Calculated properties

compound, case, functional, remark, result
the reaction AlH3(N(CH3)3)* → AlH2(N(CH3)3)* + H* on Ir(111) precovered with 2.5 Me-amd per nm², "1.61 nm² cell, Me-amd: N,N'-dimethylacetamidinate", rev-vdW-DF2, this method missed its lab check on clean surfaces' barriers; the clean surface's cell may differ in width, "TS energy shift, covered minus clean surface, gas-referenced 1.26 eV"
"hydroxylated α-cristobalite SiO2(101) (single silanols, 4.9 OH/nm²)", "band of the antisymmetric C-H stretch of CH2 bonded to C and Zn (mixed with the antisymmetric C-H stretch of CH3 bonded to C; one mode per cell) at the reacting site after the step Hf-O-H* + ZnEt2 → Hf-O-ZnEt* + C2H6 (earlier: HfCl4 binds at O-H and loses Cl as HCl, then H2O replaces the grafted group's Cl with OH, releasing HCl (three times)), A_cell = 1.6 nm²", r2SCAN+rVV10, not checked against measurements; the product may have lower forms, IR band intensity per simulation cell (electric field along the surface normal) 7.2 km/mol
single Pb atom on freestanding 1T-SnS2 monolayer with one S vacancy in the top S layer, TS for passing through the sheet, r2SCAN+rVV10, -, "z − z_mid, with z_mid the mid-plane of the sheet -3.40 Å; electrons lost by Pb according to Bader charge analysis 1.02 e; Hirshfeld spin moment of Pb 0.00 μ_B; total spin magnetic moment 0.0 μ_B; shortest Pb-S distance 2.51 Å; E_def(sheet) 4.29 eV"
beta-gallium sesquioxide, "complex of an oxygen interstitial and hydrogen in an interstitial position (O_i–H_i), total spin moment of 1 μB in the 0 charge state and 0 μB in the -1 charge state, with a metastable structure in the 0 charge state", HISS + one-dimensional multiphonon theory with HSE06 coupling, "one charge is never the lowest (negative U); such values missed their lab check badly, and real capture can be far faster", "direct NMP electron capture cross section, 300 K, charge state 0 2e-15 cm²"
near-interface Ge dangling bond with three Ge back-bonds at GeO2/Ge(111), "0.9 Å into the Ge from interface 2, total charge 0, reaction: Ge• + H2 → Ge-H + H", DFT (r2SCAN), "one path at one site in one model; the released atom ends up bonded, not free; not checked against measurements", forward barrier height 1.39 eV; ETS − EFS 0.77 eV; reaction energy ΔEr (EFS − EIS) 0.61 eV
gaseous SnH2(AsH3), name: (arsine)dihydridotin, G0W0@ωB97X-D3(BJ)//ωB97X-D3(BJ), not checked against measurements, "negative of the energy of occupied level 2 relative to vacuum, counted from the highest, degenerate levels grouped 10.2 eV; negative of the energy of occupied level 3 relative to vacuum, counted from the highest, degenerate levels grouped 11.0 eV; negative of the energy of occupied level 4 relative to vacuum, counted from the highest, degenerate levels grouped 14.2 eV; negative of the energy of occupied level 5 relative to vacuum, counted from the highest, degenerate levels grouped 15.4 eV; negative of the energy of occupied level 6 relative to vacuum, counted from the highest, degenerate levels grouped 21.8 eV"
"amorphous HfO2 with 6.7 F per nm², with adsorbed RuO4", molecularly adsorbed at 0.84 per nm², r2SCAN+rVV10, "the gap nearly closes, so it's sensitive to the cell and method; one small patch, and a learned potential made the glass; the surface is metastable, as it has a lower form", surface distortion energy 0.12 eV; adsorbate distortion energy 0.04 eV; interaction energy between the distorted adsorbate and distorted surface -1.22 eV; adsorption energy contribution from nonlocal vdW correlation -0.44 eV; adsorption-induced change in zero-point energy 0.02 eV; maximum harmonic frequency of the adsorbate 993 1/cm
gallium mononitride (GaN), "complex of a substitutional fluorine impurity at the nitrogen site and a substitutional boron impurity at the gallium site (F_N–B_Ga), +1 charge state, S = 1/2, symmetry close to C1", hybrid DFT (HSE06), this charge is never the stable one, sum of B atomic spin populations 0.00 electrons; sum of F atomic spin populations 0.13 electrons; sum of Ga atomic spin populations 0.52 electrons; sum of N atomic spin populations 0.35 electrons
interstitial O atom in the vicinity of the a-Al2O3/a-In3GaZn2O8 interface, "on the a-Al2O3 side, 1.3 Å from interface 1, bonds: 2 O at charge +2, 3 Al at charge -2", TASK, one site in one model; the glass itself may hold the carrier; includes a wider rearrangement of the stack; not converged with the cell's size; the same calculation in HSE06 missed its lab check, thermodynamic charge-state transition energy (+1/0) measured from the valence band top of amorphous In3GaZn2O8 0.19 eV
individual Pt adatom at the Ti(0001) B-step with triangular microfacets, -, transition-state theory on PBEsol, the same calculation in r2SCAN+rVV10 missed its lab check on barriers, hop-over (roll-over) step-descent rate per path at 25 °C 7.6e-14 s⁻¹; hop-over (roll-over) step-descent rate per path at 100 °C 9.7e-09 s⁻¹; hop-over (roll-over) step-descent rate per path at 250 °C 0.0065 s⁻¹; hop-over (roll-over) step-descent rate per path at 400 °C 11 s⁻¹
"indium gallium oxide (amorphous, 2 In per 1 Ga)", "Ga atom (bonded to 5 O; 3.87 Å from the defect) at two interstitial H from a split H2 (charge 0; as one H on metal and a hydroxyl; the metals nearest to either H are In at 1.7 Å, Ga at 2.5 Å, In at 2.7 Å, In at 2.8 Å and In at 3.0 Å)", DFT (r2SCAN), such values missed their lab check; a learned potential made the glass, nuclear quadrupole coupling constant C_Q of ⁷¹Ga 7.8 MHz; ηQ 0.39
baddeleyite (zirconium(IV) oxide), "complex of an oxygen vacancy defect and a substitutional magnesium impurity at the zirconium site (Vac_O–Mg_Zr), charge -1, spin 1/2, on the O site with 3 Zr at a mean 2.09 Å, about C1 symmetry, nucleus: Mg with 6 O at 2.04 to 2.36 Å, part of the defect, 4.22 Å from the atom with the most spin", PBEsol on HSE06 geometries, the isotropic part lacks core polarization, isotropic hyperfine constant a(²⁵Mg) -3.91 MHz; axial component b of the ²⁵Mg hyperfine tensor (A∥ = A_iso + 2b) -0.37 MHz